First-principles data

compound; space group; method; result
tetragonal CdBa2Si2O7; #113; DFT-r2SCAN; "Ba 5p PDOS per atom integrated over occupied states 5.9; barycentre of the filled part of the Ba 5p band referenced to the valence band edge Ev -10.24 eV; Cd 4d PDOS per atom integrated over occupied states 9.9; barycentre of the filled part of the Cd 4d band referenced to the valence band edge Ev -6.09 eV; Si 3p PDOS per atom integrated over occupied states 0.9; barycentre of the filled part of the Si 3p band referenced to the valence band edge Ev -3.65 eV"
monoclinic C12H8B2I2; #12; r2SCAN+rVV10; me* 1.30 mₑ